Simulation summary

According to DFT (PBE), Ba3B2P4 (P212121) (remark: doubtful: it includes the strain energy of another functional's geometry) has a formation energy from the elements of -0.71 eV atom⁻¹.